Simulation summary

| Crystal | Symmetry | Case | Functional | Remark | Result |
|---|---|---|---|---|---|
| Zn2AgB (zinc silver boride) | R3m | - | PBEsol | - | density of states within about 0.2 eV of the Fermi level 0.209 states/eV per atom; mean Fermi velocity 9.244 10⁵ m/s; Drude plasma energy (mean over directions) 7.405 eV; Drude plasma energy (in the basal plane) 7.879 eV; Drude plasma energy (along c) 6.350 eV; resistivity times mean free path, ρλ (mean over directions) 10.31 10⁻¹⁶ Ω m² |
| Ta2PdSb3 (tantalum palladium antimonide) | P-4m2 | fixed Zr2PdSb3 cell | PBEsol | - | density of states within about 0.2 eV of the Fermi level 0.732 states/eV per atom |
| fcc Pt | - | -0.5% isotropic strain within the (110) plane | HSE06 | - | density of states within about 0.2 eV of the Fermi level 1.409 states/eV per atom; mean Fermi velocity 5.058 10⁵ m/s; energy relative to the unstrained cell 0.186 meV/atom; mean in-plane stress, positive in tension -0.544 GPa |
| TaInS2 | P-6m2 | -1.2% uniaxial strain along [0001] | HSEsol | - | density of states within about 0.2 eV of the Fermi level 0.268 states/eV per atom; mean Fermi velocity 4.459 10⁵ m/s |
| C2CrMoTaV | P4mm | uniaxial strain ∥ [110]: -2% | MS2 | - | density of states within about 0.2 eV of the Fermi level 0.511 states/eV per atom |
| ZrTaIr6 | P4/mmm | - | r²SCAN | - | density of states within about 0.2 eV of the Fermi level 0.443 states/eV per atom |
| SrLa3Zn2 intermetallic | P4/mmm | - | revTPSS | - | density of states within about 0.2 eV of the Fermi level 1.258 states/eV per atom |
| Nb3S5Se | R3 | - | GFN1-xTB (tight binding) | doubtful: it relaxed to a cell whose proportions differ from the given one's by over 8% | density of states within about 0.2 eV of the Fermi level 1.072 states/eV per atom; elastic constant C11 40.04 GPa; elastic constant C12 50.40 GPa; elastic constant C13 50.09 GPa; elastic constant C33 160.3 GPa; elastic constant C44 -3.40 GPa |
| MoPt2 | Immm | - | r2SCAN+rVV10 | - | density of states within about 0.2 eV of the Fermi level 0.601 states/eV per atom; mean Fermi velocity 5.399 10⁵ m/s |
| HfPt8 intermetallic | I4/mmm | - | WC | - | density of states within about 0.2 eV of the Fermi level 0.929 states/eV per atom |
| Ti2NbAl3 | Cmmm | - | LDA | - | density of states within about 0.2 eV of the Fermi level 0.692 states/eV per atom |
| WRh intermetallic | Pmma | +2.4% (010) biaxial strain, out-of-plane dimension fixed | r²SCAN | - | density of states within about 0.2 eV of the Fermi level 0.757 states/eV per atom; mean Fermi velocity 5.134 10⁵ m/s; energy relative to the unstrained cell 37.73 meV/atom; mean in-plane stress, positive in tension 16.25 GPa |
| MoRh6Sn intermetallic | P4/mmm | - | r²SCAN | - | density of states within about 0.2 eV of the Fermi level 0.634 states/eV per atom |
| Li6InSn intermetallic | P-6m2 | fixed Mg6InSn cell | r²SCAN | - | density of states within about 0.2 eV of the Fermi level 0.430 states/eV per atom |
| Hf2ZrRuN4 | P-6m2 | - | AM05 | - | density of states within about 0.2 eV of the Fermi level 0.561 states/eV per atom |
| Ti3Ga intermetallic | Pm-3n | - | HISS | - | density of states within about 0.2 eV of the Fermi level 0.935 states/eV per atom |